Computed values

[r2SCAN meta-GGA] CaAuAl3 [I4mm] (remark: metallic, and in good metals electrons carry most of the heat): bulk over shear modulus = 2.07, longitudinal sound speed = 4.99 km/s, transverse sound speed = 2.71 km/s, mean sound speed = 3.02 km/s, Debye temperature = 330 K, minimum lattice thermal conductivity = 0.78 W/(m K)
[r2SCAN+U] monoclinic lead uranium oxide PbU4O12 [C2/m]: net magnetic moment = 0.00 μB per atom